Simulation summary

With HSE06 on r²SCAN+rVV10 geometries, we obtain for vacancy-compensated antipolar Pbca-HfO2 (6.25 cation% Y, 3.12 cation% Ti, 1.56% of O sites vacant) (unstressed, disorder represented by a single Hf29Y2TiO63 quasirandom cell) (remark: not checked against measurements) an offset of the highest occupied level from that of the polar Pca2_1 phase, aligned at the anions of -0.15 eV and a conduction band edge relative to that of the polar Pca21 phase, with levels aligned at the anions of 0.41 eV.

Calculations on antipolar orthorhombic (Pbca) ZrO2 with Y on 6.25% of the cation sites and compensating vacancies on 1.56% of the O sites (stress-free, one quasi-random Zr30Y2O63 cell) with HSE06 on r²SCAN+rVV10 geometries (remark: not checked against measurements) yield an offset of the highest occupied level from that of the polar Pca2_1 phase, aligned at the anions of -0.10 eV and a conduction band edge relative to that of the polar Pca21 phase, with levels aligned at the anions of -0.01 eV.